γ-phosphorus(V) nitride [Imm2], at 8 GPa | r2SCAN | longest N bond length in the first coordination shell: 1.729 Å | change in cell volume: -5.433 %
monoclinic BAl₂N₃ [Cc], biaxial ε∥ = -1%, (100) plane | r2SCAN | longest N bond length in the first coordination shell: 1.909 Å | relative change in the (100) interplanar spacing: 0.332 %
monoclinic AlB₃N₄ [Pm], under uniaxial strain of -1.5% in the [001] direction | r2SCAN+rVV10 | longest N bond length in the first coordination shell: 1.626 Å | average Poisson strain: 0.120 %
orthorhombic Al₃GaN₃P [Amm2], at 15 GPa | r2SCAN | longest N bond length in the first coordination shell: 1.967 Å | change in cell volume: -7.801 %
orthorhombic AlGaScN₃ [Imm2], biaxial ε∥ = -3%, (001) plane | r2SCAN | longest N bond length in the first coordination shell: 2.190 Å | relative change in the (001) interplanar spacing: 1.485 %
orthorhombic TaMg₃N₃ [Cmcm], biaxial ε∥ = +2%, (100) plane | r2SCAN | longest N bond length in the first coordination shell: 2.570 Å | relative change in the (100) interplanar spacing: -1.656 %
wurtzite-derived Mg₂SbN₃, under uniaxial strain of -2.4% in the [001] direction | r2SCAN | longest N bond length in the first coordination shell: 2.159 Å | average Poisson strain: 0.672 %
monoclinic ordered Sc₀.₂₅In₀.₂₅Ga₀.₅N [P2/m], under uniaxial strain of +3% in the [001] direction | r2SCAN | longest N bond length in the first coordination shell: 2.332 Å | average Poisson strain: -0.714 %
orthorhombic tritantalum pentanitride | r2SCAN | longest N bond length in the first coordination shell: 2.261 Å
orthorhombic Al₂GaN₃ [Imm2], at 10 GPa | r2SCAN | longest N bond length in the first coordination shell: 1.928 Å | change in cell volume: -4.350 %
orthorhombic AgNCO [Cmcm] | r2SCAN+D3(BJ) | longest N bond length in the first coordination shell: 1.230 Å
YScIn2N4 [Pmm2], -2% uniaxial strain along [001] | r2SCAN | longest N bond length in the first coordination shell: 2.396 Å | average Poisson strain: 0.477 %
monoclinic CuC₄N₂H₄Cl₂ [C2/m], at 1.5 GPa | r2SCAN+D3(BJ) | longest N bond length in the first coordination shell: 1.334 Å | change in cell volume: -5.431 %
orthorhombic AlB₂N₃ [Imm2], biaxial ε∥ = -1%, (010) plane | r2SCAN | longest N bond length in the first coordination shell: 1.622 Å | relative change in the (010) interplanar spacing: 0.428 %
orthorhombic ordered Sc₀.₂₅In₀.₅Al₀.₂₅N [Cmmm], under uniaxial strain of -1% in the [001] direction | r2SCAN | longest N bond length in the first coordination shell: 2.387 Å | average Poisson strain: 0.225 %
Mg2PN3 [Cmc21], +1% biaxial strain in the (100) plane | r2SCAN | longest N bond length in the first coordination shell: 1.698 Å | relative change in the (100) interplanar spacing: -0.647 %
orthorhombic SnGe₂N₄ [Imma], biaxial ε∥ = +1.5%, (010) plane | r2SCAN | longest N bond length in the first coordination shell: 2.160 Å | relative change in the (010) interplanar spacing: -0.632 %
CN [Pnnm] | r2SCAN | longest N bond length in the first coordination shell: 1.482 Å
orthorhombic MgCN₂ (magnesium carbodiimide) [Pnma] | r2SCAN | longest N bond length in the first coordination shell: 1.230 Å
orthorhombic AlBN₂ [Pmn2₁], biaxial ε∥ = +3%, (100) plane | r2SCAN | longest N bond length in the first coordination shell: 1.921 Å | relative change in the (100) interplanar spacing: -1.266 %
Al2NP [Pmc21], -1.5% uniaxial strain along [010] | r2SCAN | longest N bond length in the first coordination shell: 1.977 Å | average Poisson strain: 0.400 %
orthorhombic AlGa₂NP₂ [Imm2], biaxial ε∥ = -1%, (001) plane | r2SCAN | longest N bond length in the first coordination shell: 2.091 Å | relative change in the (001) interplanar spacing: 1.056 %
orthorhombic Ge₂N₂O [Cmc2₁], under uniaxial strain of -2% in the [010] direction | r2SCAN | longest N bond length in the first coordination shell: 1.828 Å | average Poisson strain: 0.240 %
IrN2 [P21/c], -2.4% biaxial strain in the (010) plane | HSE06 | longest N bond length in the first coordination shell: 1.403 Å | relative change in the (010) interplanar spacing: 0.718 %